{"compound": "SrLa4P5", "space_group": "Immm", "method": "r2SCAN+rVV10", "volume [Å³/atom]": 27.9}
{"compound": "Ir5Zn", "space_group": "P4/mmm", "method": "r2SCAN", "mean interband ε2 from 800 to 2500 nm": 75}